According to DFT-r2SCAN, Hg₂S₇Zn₅ (#160) has a heat of formation of -0.75 eV atom⁻¹.
At the mBEEF level, CuS₂Sc (#166) shows a hole eff. mass (directional harmonic avg.) of 0.562 m₀.